single adatom of Ta at a step of type A (square microfacet) on Rh(111) by transition-state theory on r2SCAN+rVV10 with PBEsol's prefactor (remark: this method missed its lab check on barriers; the adatom is metastable, as it's lower once it enters or rearranges the surface; the slab's magnetism may be an artefact) => k_edge per path for hopping along the step foot (T = 25 °C) 5.7 s⁻¹, k_edge per path for hopping along the step foot (T = 100 °C) 1200 s⁻¹, k_edge per path for hopping along the step foot (T = 250 °C) 590000 s⁻¹, k_edge per path for hopping along the step foot (T = 400 °C) 1.8e+07 s⁻¹
single adatom of Cr at a step of type A (square microfacet) on Pt(111) by transition-state theory on RPBE with PBEsol's prefactor (remark: the same calculation in r2SCAN+rVV10 missed its lab check on barriers) => k_edge per path for hopping along the step foot (T = 25 °C) 400 s⁻¹, k_edge per path for hopping along the step foot (T = 100 °C) 46000 s⁻¹, k_edge per path for hopping along the step foot (T = 250 °C) 1e+07 s⁻¹, k_edge per path for hopping along the step foot (T = 400 °C) 2e+08 s⁻¹
single adatom of Sn at a step of type A (square microfacet) on Ag(111) by transition-state theory on r2SCAN+rVV10 (remark: this method missed its lab check on barriers) => k_edge per path for hopping along the step foot (T = 25 °C) 1.6e+07 s⁻¹, k_edge per path for hopping along the step foot (T = 100 °C) 1.7e+08 s⁻¹, k_edge per path for hopping along the step foot (T = 250 °C) 2.5e+09 s⁻¹, k_edge per path for hopping along the step foot (T = 400 °C) 1.1e+10 s⁻¹